First-principles data

With rVV10, we obtain for SiGe (space group Iba2) (remark: doubtful: it includes the strain energy of another functional's geometry) a mixing energy relative to Si and Ge in the Ia-3 structure of 41.83 meV per atom.